unsupported (111) nanosheet comprising 10 cationic layers of orthorhombic Pca21-HfO₂, polar axis c, bare
functional: PBEsol on r²SCAN+rVV10 geometries
remark: not checked against measurements
parent-crystal ΔE vs. bulk monoclinic (P21/c): 60.0 meV per cation
electron potential energy in vacuum outside the positive polar surface minus that outside the negative one: -4.23 eV

unsupported (011) nanosheet comprising 8 cationic layers of orthorhombic Pca21-Hf₀.₅Zr₀.₅O₂, polar axis c, Hf and Zr in alternate planes, with 1 × (O added as a peroxide) on each face per 37 Å² cell, faces named by its polarization as cut
functional: one-shot HSE06 on r²SCAN+rVV10 orbitals and geometries
remark: not checked against measurements
parent-crystal ΔE vs. bulk monoclinic (P21/c): 66.1 meV per cation

freestanding (010)-oriented nonpolar Pbcn ZrO₂ thin film with a thickness of 6 cation layers, indexed on a 5.0 × 5.6 × 5.2 Å cell, with 1 H2O taken up on each face per 26 Å² cell
functional: LDA on r²SCAN+rVV10 geometries
remark: not checked against measurements
parent-crystal ΔE vs. bulk monoclinic (P21/c): 198.1 meV per cation